Calculated properties

Crystal & Space group & Functional & Result \\
\hline
BaScMgBi2 & I-4m2 & r2SCAN+rVV10 & Bader partial charge averaged over Ba sites 1.29 e; Bader partial charge averaged over Sc sites 1.37 e; Bader partial charge averaged over Mg sites 1.45 e; Bader partial charge averaged over Bi sites -2.05 e \\
RbGe & P-43n & r2SCAN & Bader partial charge averaged over Rb sites 0.73 e; Bader partial charge averaged over Ge sites -0.73 e \\
Ca2MnIr2 & C2/c & r2SCAN & Bader partial charge averaged over Ca sites 1.35 e; Bader partial charge averaged over Mn sites 0.44 e; Bader partial charge averaged over Ir sites -1.57 e \\
BaRh2Ge2 & Fddd & r2SCAN & Bader partial charge averaged over Ba sites 1.33 e; Bader partial charge averaged over Rh sites -0.69 e; Bader partial charge averaged over Ge sites 0.02 e \\
Ca3Mn3N5 & P-1 & r2SCAN & Bader partial charge averaged over Ca sites 1.45 e; Bader partial charge averaged over Mn sites 1.25 e; Bader partial charge averaged over N sites -1.62 e \\
BaLaAgS3 & C2/m & r2SCAN+rVV10 & Bader partial charge averaged over Ag sites 0.36 e; Bader partial charge averaged over Ba sites 1.48 e; Bader partial charge averaged over La sites 1.90 e; Bader partial charge averaged over S sites -1.25 e \\
C16H23N3O5 & P1 & r2SCAN+rVV10 & Bader partial charge averaged over C sites 0.41 e; Bader partial charge averaged over H sites 0.11 e; Bader partial charge averaged over O sites -1.20 e; Bader partial charge averaged over N sites -1.00 e \\
NaI2 & C2/c & r2SCAN+rVV10 & Bader partial charge averaged over Na sites 0.87 e; Bader partial charge averaged over I sites -0.43 e \\
Y4MgAu5 & P4/mmm & r2SCAN & Bader partial charge averaged over Y sites 1.74 e; Bader partial charge averaged over Mg sites 1.56 e; Bader partial charge averaged over Au sites -1.71 e \\
Cs2PbMnBr6 & P-3m1 & r2SCAN+U+rVV10 & Bader partial charge averaged over Cs sites 0.87 e; Bader partial charge averaged over Pb sites 1.15 e; Bader partial charge averaged over Mn sites 1.34 e; Bader partial charge averaged over Br sites -0.70 e \\
CrVO5 & Pnma & r2SCAN+U & Bader partial charge averaged over Cr sites 2.23 e; Bader partial charge averaged over V sites 2.23 e; Bader partial charge averaged over O sites -0.89 e \\
Ba4Au2In & Cmmm & r2SCAN & Bader partial charge averaged over Ba sites 1.10 e; Bader partial charge averaged over Au sites -1.42 e; Bader partial charge averaged over In sites -1.56 e \\
Cs4NaCd3F12 & Im-3m & r2SCAN & Bader partial charge averaged over Cs sites 0.92 e; Bader partial charge averaged over Na sites 0.91 e; Bader partial charge averaged over Cd sites 1.54 e; Bader partial charge averaged over F sites -0.77 e \\
C3H10N10O & P-1 & r2SCAN+rVV10 & Bader partial charge averaged over C sites 1.19 e; Bader partial charge averaged over H sites 0.36 e; Bader partial charge averaged over O sites -0.67 e; Bader partial charge averaged over N sites -0.65 e \\
Rb2ScNp3O12 & C2/m & r2SCAN+U & Bader partial charge averaged over Rb sites 0.93 e; Bader partial charge averaged over Sc sites 2.16 e; Bader partial charge averaged over Np sites 2.91 e; Bader partial charge averaged over O sites -1.06 e \\
Cr9CoB6 & I4/m & r2SCAN & Bader partial charge averaged over Cr sites 0.72 e; Bader partial charge averaged over Co sites 0.01 e; Bader partial charge averaged over B sites -1.08 e \\